## SmCrO3 (Pnma), (100) surface, on: cation
r²SCAN+U results
remark: with the H2O split
adsorption energy for H₂O bound to a cationic metal or metalloid centre: -2.23 eV

## BiAgP₂S₆ (No. 2)
r²SCAN+rVV10 results
formation energy: -0.35 eV per atom

## YBi2Cu2O4Se2 (I4/mmm), neutral Se vacancy, Se-rich
r²SCAN+rVV10 results
formation energy E_f: 1.93 eV

## WTaTlO₆ (No. 46)
r²SCAN+rVV10, averaged at 300 K results
mean hole effective mass mh*: 5.44 m_e

## HfWSi (Pnma)
r²SCAN results
volume per atom: 16.4 A^3/atom

## Ga₃Sr₃N₅ (No. 2)
r²SCAN+rVV10, without spin-orbit coupling, at 300 K results
electron density-of-states effective mass: 0.23 m_e
density of states effective mass of holes mdh: 2.22 m_e

## alpha-Hf, (0001) surface plane
r²SCAN results
Ead (intact H₂O, r2SCAN): -0.77 eV

## ZnCd₅O₆ (No. 12), interstitial hydrogen atom
a hydrogen-like model (on r²SCAN's band mass) results
remark: a hydrogen-like estimate
donor transition level below the conduction band minimum: 0.00 eV
distance of the deepest charge transition level from the closer band edge: 0.00 eV

## Al₆CuRu₅ (No. 71)
r²SCAN results
formation energy: -0.71 eV per atom

## TbRuGa3 (Pm-3m), interstitial N
r²SCAN results
remark: 4f moments left out
relaxation volume of one N interstitial: 5.1 Å3
change in the cell's net magnetic moment due to a single nitrogen interstitial: 0.00 μB

## V₃AsN (No. 63)
r²SCANh results
volume per atom: 12.3 A^3/atom

## AlIn₅Lu₆O₁₈ (No. 8)
r²SCANh results
calculated direct gap Eg^dir: 3.48 eV
calculated SOC-corrected band gap: 3.35 eV
density: 8.23 g/cm^3
ΔE vs. competing phases: 36 meV atom⁻¹